Within r²SCAN+D3(BJ)-ATM, HfPd6Al (P4/mmm) is found to have a density of states within about 0.4 eV of the Fermi level of 0.406 states/eV per atom. Within hybrid DFT (HSE06), the point defect Hg<sub>In</sub> (10-fold site) in Zn<sub>2</sub>In<sub>3</sub> (P6<sub>3</sub>/mmc, #194) (sublattice concentration 1/18) is found to have a density of states within about 0.4 eV of the Fermi level of 0.340 states/eV per atom. Al substituting for Zn in Cu2ZnSnO4 (Pmm2) (1 in 4) was studied in HSE06+D3(BJ) (remark: doubtful: the run may have ended in a false, metastable or unconverged electronic or spin state), where its density of states within about 0.4 eV of the Fermi level equals 0.069 states/eV per atom and its spin polarisation near the Fermi level equals -95.45 %. Within DFT (r2SCAN), the point defect Mg<sub>Ag</sub> in SrScAg<sub>2</sub> (P4/mmm, #123) (sublattice concentration 1/16) is found to have a density of states within about 0.4 eV of the Fermi level of 0.780 states/eV per atom. Fe<sub>9</sub>Se<sub>7</sub>S (F-43m, #216) was studied in SOGGA (remark: doubtful), where its density of states within about 0.4 eV of the Fermi level equals 0.930 states/eV per atom, its spin polarisation near the Fermi level equals -54.86 % and its largest spin moment on one atom equals 1.857 μB. The point defect Nb<sub>Ta</sub> in TaW (P4/nmm, #129) (sublattice concentration 1/16) was studied in hybrid DFT (HSE06), where its density of states within about 0.4 eV of the Fermi level equals 0.587 states/eV per atom. Within DFT-PBEsol, InGa<sub>3</sub>P<sub>3</sub>Sb (Pmm2, #25) is found to have a density of states within about 0.4 eV of the Fermi level of 0.048 states/eV per atom. The neutral point defect V<sub>Hf</sub> in ScHfPd<sub>6</sub> (P6<sub>3</sub>/mmc, #194) (32-atom supercell) was studied in DFT (r2SCAN), where its density of states within about 0.4 eV of the Fermi level equals 0.592 states/eV per atom. Within hybrid DFT (HSE06), the point defect Cd<sub>Al</sub> (next to 5 Al, 8 Cu and 1 Zr) in ZrCu<sub>7</sub>Al<sub>5</sub> (Cm, #8) (sublattice concentration 1/10) is found to have a density of states within about 0.4 eV of the Fermi level of 0.245 states/eV per atom. The neutral point defect Rh<sub>Pt</sub> in FeRh<sub>2</sub>Pt (P4/mmm, #123) (32-atom supercell) was studied in r²SCAN+rVV10, where its density of states within about 0.4 eV of the Fermi level equals 0.730 states/eV per atom, its spin polarisation near the Fermi level equals 7.33 %, its net spin moment of the cell equals 33.7 μB and its largest spin moment on one atom equals 3.427 μB. The point defect Sc<sub>Ti</sub> in TiAgZn<sub>6</sub> (P4/mmm, #123) (sublattice concentration 1/4) was studied in HSEsol, where its density of states within about 0.4 eV of the Fermi level equals 0.278 states/eV per atom. Ba<sub>2</sub>AgAuSb<sub>2</sub> (P-6m2, #187) was studied in hybrid DFT (HSE06), where its density of states within about 0.4 eV of the Fermi level equals 0.041 states/eV per atom.